DFT results

When monoclinic Cd4GeSiO8 (P2/m, no. 10) (under biaxial strain of +2.4% in the (010) plane, other dimensions fixed) is calculated with r²SCAN, the mean electron mass is 0.18 m_e.
When rhombohedral Cd2Hg5S4Se3 (R3m, no. 160) is calculated with r²SCAN, the volume is 27.4 Å³/atom.
We ran r²SCAN on cubic Hf4BP3 (Pm-3m, no. 221) (pressurized to 4.5 GPa) and found that its lattice constant a is 5.087 Å, its density is 10.32 g/cm³, its mean distance to the nearest neighbour is 2.543 Å, its shortest distance from P to its first shell of neighbours is 2.543 Å, its longest distance from P to its first shell of neighbours is 2.543 Å and its change in volume is -2.627 %.
We ran r²SCAN on trigonal HfZrSiO6 (P3m1, no. 156) and found that its energy of formation is -3.07 eV/atom.
We ran HSE06 on tetragonal intermetallic MnFePt4Ga2 (P4/mmm, no. 123) and found that its net moment is 1.00 μB/atom.
When tetragonal Ta4Os2NiPdSn4 (I-4, no. 82) is calculated with HSE06, the lattice constant a is 6.139 Å, the lattice constant c is 12.27 Å, the density is 12.53 g/cm³, the mean distance to the nearest neighbour is 2.610 Å, the shortest distance from Pd to its first shell of neighbours is 2.665 Å and the longest distance from Pd to its first shell of neighbours is 2.705 Å.
We ran PBEsol+SOC on tetragonal Ta2MnFeIr2Al2 (P-4m2, no. 115) and found that its net moment is 0.12 μB/atom.
We ran SevenNet-l3i5 (machine-learned potential) on Ta2Fe3Ni4 (C2/m) and found that its shear modulus (Hill average) is 48.93 GPa, its Young's modulus (Hill average) is 133.3 GPa, its Poisson's ratio (Hill average) is 0.362, its longitudinal speed of sound in a polycrystal is 4.469 km/s, its transverse speed of sound in a polycrystal is 2.078 km/s and its elastic Debye temperature is 300.7 K.
We ran optPBE-vdW on AgBi (Cmcm) (on the lattice of AgSn) and found that its theoretical band gap is 0.00 eV. Experiment gives unstrained AgBi (phase not stated) a band gap of 0 eV (a metal, no gap).
We ran B1WC on In4GaP2As3 (Cm) and found that its theoretical band gap is 0.71 eV.
We ran PBEsol on cubic tricesium hexafluoroscandate (Fm-3m, no. 225) and found that its volume is 21.9 Å³/atom.
When HfSb (R3m) is calculated with PET-OMat-S (machine-learned potential), the energy of formation is -0.37 eV/atom.
We ran PBEsol on tetragonal intermetallic La2Ni2In (P4/mbm, no. 127) and found that its density of states within about 0.2 eV of the Fermi level is 0.657 states/eV per atom.
When HgBeP (P63/mmc) is calculated with optPBE-vdW, the energy of formation is 0.07 eV/atom.
When triclinic Cd2Si2PAs3 (P1, no. 1) (P1 atomic arrangement with 58% mixed pairs) is calculated with r²SCAN, the density is 4.715 g/cm³, the mean distance to the nearest neighbour is 2.373 Å, the lattice constant a is 7.039 Å, the lattice constant b is 7.049 Å and the lattice constant c is 8.101 Å.
We ran optB88-vdW on fluorite-type iron disilicide (remark: doubtful: it includes the strain energy of another functional's geometry) and found that its energy relative to the Cmce structure is 166.0 meV/atom.
When rhombohedral Sn3CdS2Se2 (R-3m, no. 166) is calculated with MACE-MPA-0 (machine-learned potential), the shear modulus (Hill average) is 16.80 GPa, the Young's modulus (Hill average) is 45.80 GPa, the elastic constant C11 is 70.19 GPa, the elastic constant C12 is 45.73 GPa, the elastic constant C13 is 47.50 GPa and the elastic constant C33 is 81.59 GPa.
We ran LDA on tetragonal intermetallic RuPtAg2Al4 (P4mm, no. 99) and found that its theoretical band gap is 0.00 eV.
When tetragonal intermetallic MnFe (P4/mmm, no. 123) is calculated with PBEsol (remark: doubtful), the energy of formation is 0.02 eV/atom.
We ran r²SCAN on Nb2C (P-3m1) (+2.25% biaxial strain in the (10-10) plane) and found that its density of states within about 0.2 eV of the Fermi level is 0.340 states/eV per atom, its mean Fermi velocity is 3.713 10⁵ m/s, its energy relative to the unstrained cell is 16.46 meV/atom and its mean in-plane stress, positive in tension is 8.421 GPa.
We ran PBEsol on cubic intermetallic ZrRuOsAl (F-43m, no. 216) and found that its density is 11.16 g/cm³, its mean distance to the nearest neighbour is 2.705 Å, its lattice constant a is 6.247 Å and its mean distance from the Os site to its 8 nearest neighbours is 2.705 Å.
When B-Ta2O5 (C2/c) (+0.75% uniaxial strain along [100]) is calculated with HSE06, the theoretical band gap is 4.60 eV. Experimentally, unstrained Ta2O5 (phase not stated) has a band gap of 3.85 eV (crystalline).
When hexagonal ordered Mo0.5W0.5C (P-6m2, no. 187) (same cell size and shape as NbMoC2) is calculated with r²SCAN, the elastic constant C13 is 117.9 GPa, the elastic constant C33 is 833.7 GPa, the elastic constant C44 is 245.6 GPa, the Poisson's ratio (Hill average) is 0.187, the longitudinal speed of sound in a polycrystal is 7.382 km/s and the transverse speed of sound in a polycrystal is 4.581 km/s.
We ran PET-OMat-S (machine-learned potential) on tetragonal intermetallic FeSnAl (I4mm, no. 107) and found that its bulk modulus is 100 GPa.